Calculated properties

DFT-LDA run on Y2In3N5 in R-3m (remark: doubtful) finished: mh* (harmonic average over directions) = 0.698 m0
DFT-LDA run on Al4P2AsSb in Pmm2 finished: mh* (harmonic average over directions) = 0.359 m0, G_VRH = 42.59 GPa, E_Hill = 107.5 GPa, VRH Poisson's ratio = 0.262, Vickers hardness predicted by an empirical model = 6.431 GPa
DFT-LDA run on GeSiO4 in P21, +2% biaxial strain in the (001) plane finished: mh* (harmonic average over directions) = 2.622 m0, strain energy per atom = 0.854 meV per atom, mean in-plane stress (negative in compression) = 0.859 GPa
r2SCAN meta-GGA run on Ge2Sb2S2Te3 in Cm, monoclinic finished: mh* (harmonic average over directions) = 0.177 m0
r2SCAN+D3(BJ) run on Mg3H4O5 in P-3m1, trigonal, +1% uniaxial strain along [1-100] finished: mh* (harmonic average over directions) = 1.390 m0, strain energy per atom = 0.363 meV per atom, σ_uniaxial (tensile > 0) = 1.862 GPa
r2SCAN meta-GGA run on RbH in Fm-3m, cubic, on the lattice of KH finished: mh* (harmonic average over directions) = 0.772 m0
rev-vdW-DF2 run on ZnPbO2 in P4mm, tetragonal, -1.2% uniaxial strain along [110] (remark: doubtful) finished: mh* (harmonic average over directions) = 0.860 m0
r2SCAN meta-GGA run on rock salt KBr in Fm-3m, cubic, at 4 GPa finished: mh* (harmonic average over directions) = 1.119 m0, m.p. = 1328 K [experiment: KBr (cubic, Fm-3m) at ambient pressure: melting point 730 °C, or 1003 K (single crystal)]
PW91 run on NiMgO2 in R-3m, rhombohedral, -2.4% biaxial strain in the (0001) plane (remark: doubtful) finished: mh* (harmonic average over directions) = 5.643 m0
r2SCAN meta-GGA run on NiPtHf2Ge2 in P-4m2, tetragonal finished: mh* (harmonic average over directions) = 0.399 m0
GLLB-SC run on β-Si3N4 in P63/m finished: mh* (harmonic average over directions) = 1.166 m0
MS2 run on SnCs2GeCl6 in Pm, monoclinic (remark: doubtful) finished: mh* (harmonic average over directions) = 1.752 m0
WC run on KCdF3 in Pm-3m, on the lattice of KZnF3 (remark: doubtful) finished: mh* (harmonic average over directions) = 0.850 m0
revPBE+D3 run on SnGeSi4O12 in C2, monoclinic, -2% biaxial strain in the (001) plane finished: mh* (harmonic average over directions) = 2.992 m0
mBJ run on NaOH in R3m, rhombohedral, +2.25% shear strain between [0001] and [11-20] (remark: doubtful) finished: mh* (harmonic average over directions) = 2.829 m0
GGA-PBE run on Al2InP2As in Imm2, orthorhombic, on the lattice of GaAl2P2As (remark: doubtful) finished: mh* (harmonic average over directions) = 0.531 m0
r2SCAN meta-GGA run on Na2BiSbO6 in R3, +0.5% biaxial strain in the (0001) plane (remark: doubtful) finished: mh* (harmonic average over directions) = 5.686 m0
vdW-DF-cx run on SbFeO3 in P4mm (remark: doubtful) finished: mh* (harmonic average over directions) = 0.951 m0
r2SCAN+rVV10 run on Pb3TeO6 in Cmcm, orthorhombic (remark: doubtful) finished: mh* (harmonic average over directions) = 2.679 m0
GGA-PBEsol run on GaIn2ScO6 in R3, rhombohedral, +1.5% biaxial strain in the (0001) plane finished: mh* (harmonic average over directions) = 1.701 m0, strain energy per atom = 5.343 meV per atom, mean in-plane stress (negative in compression) = 5.065 GPa
r2SCAN meta-GGA run on Nb2SrO6 in P4/mmm, tetragonal (remark: doubtful) finished: mh* (harmonic average over directions) = 1.440 m0
GGA-PBEsol run on Pb2SbNbO6 in Amm2, orthorhombic finished: mh* (harmonic average over directions) = 0.899 m0
GFN1-xTB (tight binding) run on ZrS2 in Pca21, orthorhombic, +0.75% uniaxial strain along [100] finished: mh* (harmonic average over directions) = 0.786 m0, strain energy per atom = 0.317 meV per atom, σ_uniaxial (tensile > 0) = 0.669 GPa
r2SCAN+D3(BJ) run on BiAuF4 in Cmmm, orthorhombic (remark: doubtful) finished: mh* (harmonic average over directions) = 2.747 m0